DFT results

NiSi2 growth by thermal ALD on the silicon-terminated (111) surface of NiSi2 with Ni(C3H5)(C5H5) as the first precursor and SiH3N(CH3)2 as the second, doses: 10 Pa for 2 s then 100 Pa for 10 s, with 5 s purges | a mean-field microkinetic model on RPBE//rev-vdW-DF2 (worse than guessing on published processes) (remark: this model missed its lab check; growth from the precursor alone may be false; the model has no sink for the precursor's carbon, so any that stays limits growth; no growth of NiSi2, with solid SiC favoured; that may be false, as this functional puts deposition too far uphill) | net Ni growth per cycle (100 °C) 0.00 atoms/nm² | net Si growth per cycle (100 °C) 0.00 atoms/nm²